diamond (Fd-3m structure) in which antimony substitutes for 0.781% of the carbon atoms (1.4×10²¹ impurities per cubic centimeter), periodically repeated neutral dopants, lattice constants fixed at the undoped r2SCAN values, no SOC; r²SCAN (remark: not checked against measurements); ε_F − ε_c for rigid undoped-host bands at matched electron concentration 0.271 eV; DOS(E_F) of the pristine host under equivalent rigid-band electron doping 7.9e+21 per eV per cm³
AlSb:Te (F-43m, [Te] = 1.1×10²¹ cm⁻³, 6.25% of the Sb sublattice), without spin-orbit coupling, r2SCAN+rVV10 cell size and shape kept as before doping, periodically spaced neutral dopants; LAK on r2SCAN geometries (remark: not checked against measurements); ε_F − ε_c for rigid undoped-host bands at matched electron concentration 0.259 eV; DOS(E_F) of the pristine host under equivalent rigid-band electron doping 7.8e+21 per eV per cm³